Within LC-ωPBE-D3(BJ)/SMD//B3LYP-D4, Si–N bond cleavage in the silicon oxynitride cluster model Si(OSiH3)2(NH2)-NHSiH3 by HF2⁻ in aqueous solution (3 further explicit waters, etchant at 1 mol/L, associative path) (remark: this method missed its lab check) is found to have a Gibbs energy ΔG at 25 °C of the third intermediate (an adduct) referenced to infinitely separated reactants of 8.4 kJ/mol, a Gibbs free energy of the fourth transition state (H transfer) relative to the separated reactants at 25 °C of 21.5 kJ/mol, a free energy of the adduct INT4 relative to the isolated reactants at 25 °C of 23.1 kJ/mol, a free energy of TS5 (Si-N bond breaking) at 25 °C with respect to the separated reactants of 30.8 kJ/mol and a free energy of the product complex with respect to the isolated reactants at 25 °C of -40.8 kJ/mol.

Si–O bond scission in Si(OH)F2-OSi(OH)3, a molecular model of SiO2, via acidic hydrolysis with H3O⁺ in water (3 further explicit waters, etchant at 1 mol/L, associative path) was studied in r2SCAN-D4/SMD//B3LYP-D4 (remark: this method missed its lab check; probably too high, as the hydronium must stay beside the bond), where its Gibbs energy ΔG at 25 °C of the third intermediate (an adduct) referenced to infinitely separated reactants equals 53.6 kJ/mol, its ΔG_TS4 relative to the sum of the isolated reactants (Si-O scission, T = 25 °C) equals 64.8 kJ/mol and its free energy of the product complex with respect to the isolated reactants at 25 °C equals 36.4 kJ/mol.

the aqueous cleavage of the Si-O bond of SiF2-O in the ring SiF2O(SiH2O)3 (a cluster model of SiO2) by acid hydrolysis with H3O⁺ (3 further explicit waters, etchant at 1 mol/L, associative path) was studied in PBE0-D3(BJ)/SMD//B3LYP-D4 (remark: this method missed its lab check; probably too high, as the hydronium must stay beside the bond), where its Gibbs energy ΔG at 25 °C of the third intermediate (an adduct) referenced to infinitely separated reactants equals 76.2 kJ/mol and its free energy of the product complex with respect to the isolated reactants at 25 °C equals 48.6 kJ/mol.

the reaction of SiH(NH2)2-NHSiH3 (H-rich nitride or polysilazane model cluster) with liquid water to break the Si–N bond with the aid of H3PO4 (3 further explicit waters, etchant at 1 mol/L, associative path) was studied in ωB97M-V/SMD//B3LYP-D4 (remark: this method missed its lab check), where its Gibbs energy ΔG at 25 °C of the third intermediate (an adduct) referenced to infinitely separated reactants equals -35.2 kJ/mol, its free energy of the adduct INT4 relative to the isolated reactants at 25 °C equals -49.2 kJ/mol, its free energy of TS5 (Si-O bond breaking) at 25 °C with respect to the separated reactants equals -31.0 kJ/mol, its Gibbs free energy at 25 °C of adduct intermediate Int5 referenced to the infinitely separated reactants equals -59.8 kJ/mol, its free-energy change for forming the sixth intermediate (adduct) from the separated reactants at 25 °C equals -15.4 kJ/mol and its Gibbs free energy of intermediate 7 (adduct) relative to the separated reactants at 25 °C equals -41.3 kJ/mol.

Within ωB97M-V/SMD//B3LYP-D4, HF2⁻-mediated Sc–O bond scission in the Sc2O3 model cluster Sc(OH)2(H2O)-OSc(OH)2(H2O) in water (3 further explicit waters, etchant at 1 mol/L, a path on which the metal first binds the new group) (remark: this method missed its lab check; includes the metal's uptake of water; the metal may hold too few waters; forms with a further bridge, which can be much lower, were left out) is found to have a Gibbs free energy at 25 °C of the 3rd intermediate (bond uncleaved, newly coordinated non-aqua ligand on the metal) minus that of the isolated reactants of -106.8 kJ/mol, a ΔG_TS4 relative to the sum of the isolated reactants (Sc-O scission, T = 25 °C) of -84.2 kJ/mol and a free energy of the product complex with respect to the isolated reactants at 25 °C of -88.2 kJ/mol.

Within PBE0-D3(BJ)/SMD//B3LYP-D4, the aqueous cleavage of the Si-N bond of Si(NHSiH3)2F-NHSiH3 (a cluster model of silicon nitride) by HF with HCl (3 further explicit waters, etchant at 1 mol/L, its parts already together, associative path) (remark: this method missed its lab check) is found to have a Gibbs energy ΔG at 25 °C of the third intermediate (an adduct) referenced to infinitely separated reactants of -37.1 kJ/mol, a free energy of the adduct INT4 relative to the isolated reactants at 25 °C of -23.9 kJ/mol, a relative Gibbs free energy of TS5 (2 H transfers, 25 °C, separated reactants = 0) of -9.3 kJ/mol, a Gibbs free energy at 25 °C of adduct intermediate Int5 referenced to the infinitely separated reactants of -62.4 kJ/mol, a free-energy change at 25 °C on going from the separated reactants to the sixth transition state (cleavage of the Si-N bond) of -19.9 kJ/mol and a free energy of the product complex with respect to the isolated reactants at 25 °C of -68.3 kJ/mol.

the aqueous cleavage of the Si-H bond of Si(SiH3)(NH2)(OH)-H (a cluster model of silicon with nitrogen) by F⁻ (3 further explicit waters, etchant at 1 mol/L, associative path) was studied in ωB97M-V/SMD//B3LYP-D4 (remark: this method missed its lab check), where its Gibbs energy ΔG at 25 °C of the third intermediate (an adduct) referenced to infinitely separated reactants equals 18.7 kJ/mol, its ΔG_TS4 relative to the sum of the isolated reactants (Si-H scission, T = 25 °C) equals 64.6 kJ/mol, its Gibbs energy of the fourth intermediate relative to the separated reactants (with the bond broken and a new group on the center, 25 °C) equals 30.7 kJ/mol, its ΔG‡ of TS5 measured from the separated reactants (H-transfer step, 25 °C) equals 34.4 kJ/mol and its free energy of the product complex with respect to the isolated reactants at 25 °C equals -64.0 kJ/mol.

Within ωB97M-V/SMD//B3LYP-D4, the Ge–N bond-breaking reaction of Ge(OH)3-NH2 (a cluster representing an oxidized germanium nitride surface) with F⁻ in water (3 further explicit waters, etchant at 1 mol/L, associative path) (remark: this method missed its lab check) is found to have a Gibbs energy ΔG at 25 °C of the third intermediate (an adduct) referenced to infinitely separated reactants of 21.8 kJ/mol, a ΔG_TS4 relative to the sum of the isolated reactants (Ge-N scission, T = 25 °C) of 36.5 kJ/mol and a free energy of the product complex with respect to the isolated reactants at 25 °C of -10.0 kJ/mol.